Simulation summary

With r2SCAN+rVV10, we obtain for the (100) surface of non-polar orthorhombic (Pbcn) HfO2 (bare, lowest termination found) (remark: not checked against measurements) a surface energy of 2.35 J/m². Calculations on the (111) surface of monoclinic (P21/c) Hf0.5Zr0.5O2 (with water at a chemical potential of -1.5 eV from a free molecule's energy at 0 K, lowest termination found) with r2SCAN+rVV10 (remark: this method missed its lab check) yield a surface energy of 1.47 J/m².